Calculated properties

antimony oxybromide (SbOBr) in C2/m, monoclinic / r2SCAN+rVV10 / calculated lowest direct bandgap including spin-orbit interaction: 2.45 eV
Na$_2$AmAtO$_6$ in R-3, rhombohedral / DFT-r2SCAN / m$_e$* in the ab plane: 1.7 mₑ / electron effective mass along c: 2.2 mₑ
Na2Bi(CO3)(PO4) in P21/m / DFT-r2SCAN / n(P 3p) per atom summed over filled states: 1.1 / P 3p-band center vs. VBM (occupied states): -5.01 eV / n(O 2p) per atom summed over filled states: 4.9 / O 2p-band center vs. VBM (occupied states): -2.91 eV
C$_2$H$_6$AlBr$_3$Te in Pbcm, orthorhombic / r2SCAN+rVV10 / ΔH$_f$: -0.48 eV atom⁻¹